First-principles data

amorphous InGaZnO4 of low density (4.75 g/cm³), O atom (bonded to 1 In, 1 Ga and 1 Zn; 3.04 Å from the defect) at an O vacancy holding two H (charge 0; as two H on metals; the missing O was bonded to 2 In and 1 Zn; nearest metals In at 2.1 Å, In at 2.5 Å, Zn at 2.5 Å, Zn at 2.6 Å and Zn at 3.7 Å); LAK on r2SCAN geometries (remark: such values missed their lab check; a learned potential made the glass); quadrupole coupling C_Q of ¹⁷O 5.17 MHz
gaseous MoCl3Br, name: bromotrichloromolybdenum; ωB97M-V//ωB97X-D3(BJ) (remark: the singlet is spin-contaminated, so the true gap is probably about twice this); electronic energy of the singlet relative to the triplet 0.32 eV
low quartz (SiO2), point defect Au(Si), charge 0, spin 1/2, about C1 symmetry, nucleus: Si with 4 O at 1.60 to 1.65 Å, 1.65 Å from the atom with the most spin; HSE06; net spin on the atom (in its Voronoi cell) -0.003 electrons; net s spin on the atom (in its PAW sphere) -0.002 electrons; net p spin on the atom (in its PAW sphere) -0.005 electrons; net d spin on the atom (in its PAW sphere) 0.001 electrons
gaseous FeBr2(CO)4, name: dibromotetracarbonyliron; ωB97M-V//ωB97X-D3(BJ) (remark: not checked against measurements); vertical ionization energy 9.07 eV; adiabatic ionization energy 8.71 eV; vertical electron affinity 1.52 eV; adiabatic electron affinity 2.22 eV; anion vertical detachment energy 3.22 eV
P in place of one Ru atom 0.8 Å below the stepped Ru(10-15) surface; rev-vdW-DF2 (remark: this method missed its lab check on pure metals); substitution energy (P taken from gaseous PH3 minus 3/2 H2, Ru returned to solid Ru) -1.53 eV; segregation energy (from the like site 3.9 Å deep, negative if this site is favored) -1.73 eV
HfO2 (amorphous, 6.7 surface OH per nm²), C atom (bonded to H and 2 C; one of 5 alike) of intact adsorbed benzaldehyde, 0.84 nm⁻² coverage; HSE06 ΔSCF on r2SCAN+rVV10 geometries (remark: its lab check passed, but had no case like this; one small patch, and a learned potential made the glass; less sure, as electrons probably drifted into a level that the hole pulls down); core-level C 1s binding energy (from the vacuum level of the adsorbate-free surface, calibrated to one measured line) 290.11 eV
gaseous SiH3, name: silyl radical; ωB97M-V//ωB97X-D3(BJ); Si 3p share of the extra electron's orbital in the relaxed anion 74 %; Si 3s share of the extra electron's orbital in the relaxed anion 18 %; H 1s share of the extra electron's orbital in the relaxed anion 7 %; root-mean-square radius of the extra electron's orbital in the relaxed anion 1.8 Å
theta-Al2O3 (C2/m), Va(Al)-H(i), ground-state configuration in each charge state; DD-r2SCAN (remark: the supercell may bias an open shell's anisotropy; not checked against measurements); lowest principal value of the elastic dipole (positive if it expands the crystal) (charge 0) -9.7 eV; middle principal value of the elastic dipole (positive if it expands the crystal) (charge 0) 1.1 eV; highest principal value of the elastic dipole (positive if it expands the crystal) (charge 0) 5.4 eV